First-principles data

Within rev-vdW-DF2, a substitutional phosphorus dopant (P<sub>Sn</sub>) in alpha-Sn (1-in-32 replacement) (remark: doubtful: it includes the strain energy of another functional's geometry) is found to have a substitutional energy of 0.51 eV.
Within DFT (LDA), Sb substituting for Se in Mo2SeTe3 in P3m1 (1 in 4) (remark: doubtful: it includes the strain energy of another functional's geometry) is found to have a substitutional energy of 1.46 eV.
Within PET-OMAD-S (machine-learned potential), a substitutional lead dopant (Pb<sub>Sb</sub>) in A7 Sb (1-in-32 replacement) is found to have a substitutional energy of 0.12 eV.
Silicon at the bismuth position (Si<sub>Bi</sub>) (site 2 of 2) in GeBi<sub>2</sub>Te<sub>4</sub> in R3m (1-in-8 replacement) was studied in MACE-MPA-0 (machine-learned potential) (remark: doubtful: it includes the strain energy of another functional's geometry), where its substitutional energy equals 1.03 eV.
Ga substituting for Sb in Mg4InSb in R-3m (1 in 4) was studied in DFT (PBEsol), where its substitutional energy equals 0.42 eV.
Al substituting for Si (next to 4 Mo, 2 Si and 4 W) in W2Mo3Si3 in C2/c (1 in 12) was studied in MACE-MPA-0 (machine-learned potential), where its substitutional energy equals 0.52 eV.
Bromine at the selenium position (Br<sub>Se</sub>) (next to 3 Mo) in MoVS<sub>2</sub>Se<sub>2</sub> in P3m1 (1-in-8 replacement) was studied in PBE+D3(BJ), where its substitutional energy equals 0.54 eV.
Within DFT (LDA), Cd substituting for Al in C15 CaAl2 in Fd-3m (1 in 32) (remark: doubtful) is found to have a substitutional energy of 0.24 eV.
Within DFT (LDA), P substituting for Te (site 3 of 8) in ZrMo3Te8 in Pm (1 in 16) (remark: doubtful: it includes the strain energy of another functional's geometry) is found to have a substitutional energy of 0.40 eV.
Within SevenNet-0 (machine-learned potential), oxygen at the nitrogen position (O<sub>N</sub>) (next to 4 Hf and 2 Ti) in HfTiN in Cmmm (1-in-8 replacement) is found to have a substitutional energy of -0.81 eV.
A Cl(S) center (site 2 of 2) in ordered HfS₀.₅Se₀.₅Te in Cm, monoclinic (on 1 of 4 sublattice sites) was studied in PBE+D3(BJ), where its substitutional energy equals 0.18 eV.
Antimony at the tungsten position (Sb<sub>W</sub>) in WMoS<sub>4</sub> in P-6m2 (1-in-4 replacement) was studied in r²SCAN+rVV10 (remark: doubtful: it includes the strain energy of another functional's geometry), where its substitutional energy equals 5.68 eV.
Ag substituting for Ti in TiSi2O6 in C2 (1 in 4) was studied in MACE-MPA-0 (machine-learned potential), where its substitutional energy equals 11.88 eV.
Within r²SCAN+D3(BJ), carbon at the nitrogen position (C<sub>N</sub>) (next to 4 Si) in GeSi<sub>5</sub>N<sub>8</sub> in R-3m (1-in-16 replacement) (remark: doubtful: it includes the strain energy of another functional's geometry) is found to have a substitutional energy of 4.15 eV.
Chlorine at the selenium position (Cl<sub>Se</sub>) in Ga<sub>2</sub>TeSe in R3m (-1.2% biaxial strain in the (0001) plane (indexed on the ordered cell), 1 in 7) was studied in rev-vdW-DF2, where its substitutional energy equals 0.51 eV.
Within PET-OMat-S (machine-learned potential), magnesium at the indium position (Mg<sub>In</sub>) in InGa<sub>2</sub>N<sub>3</sub> in Cmc2<sub>1</sub> (1-in-4 replacement) is found to have a substitutional energy of -0.73 eV.
Molybdenum at the niobium position (Mo<sub>Nb</sub>) (site 2 of 3) in TaNb<sub>3</sub>C<sub>3</sub> in R3m (+1.5% biaxial strain in the (0001) plane (indexed on the ordered cell), 1 in 12) was studied in DFT (PBE), where its substitutional energy equals 0.46 eV.
Within DFT (LDA), Zr substituting for Sc in ScCuSTe in Pmm2 (1 in 8) (remark: doubtful: it includes the strain energy of another functional's geometry) is found to have a substitutional energy of 0.86 eV.
Within DFT (r2SCAN), gold at the iridium position (Au<sub>Ir</sub>) in A15 Nb<sub>3</sub>Ir (1-in-8 replacement) is found to have a substitutional energy of 1.48 eV.
Within MACE-MPA-0+D3(BJ) (machine-learned potential), cadmium at the aluminum position (Cd<sub>Al</sub>) in Ga<sub>3</sub>AlP<sub>2</sub>As<sub>2</sub> in P1 (1-in-4 replacement) is found to have a substitutional energy of 1.17 eV.
Thallium at the cadmium position (Tl<sub>Cd</sub>) in Y<sub>2</sub>CdS<sub>4</sub> in I4<sub>1</sub>/amd (1-in-4 replacement) was studied in DFT (r2SCAN), where its substitutional energy equals 1.36 eV.
Carbon at the nitrogen position (C<sub>N</sub>) (site 3 of 4) in α-Si<sub>3</sub>N<sub>4</sub> in P31c (1-in-16 replacement) was studied in MACE-MPA-0 (machine-learned potential), where its substitutional energy equals 2.79 eV.
Arsenic at the nitrogen position (As<sub>N</sub>) (site 2 of 3) in HfTiNbN<sub>3</sub> in C2 (1-in-15 replacement) was studied in DFT (PBEsol) (remark: doubtful), where its substitutional energy equals 4.87 eV.
Antimony at the germanium position (Sb<sub>Ge</sub>) in Ge<sub>3</sub>Si<sub>3</sub>N<sub>8</sub> in P-6 (1-in-6 replacement) was studied in r²SCAN+rVV10 (remark: doubtful: it includes the strain energy of another functional's geometry), where its substitutional energy equals 4.16 eV.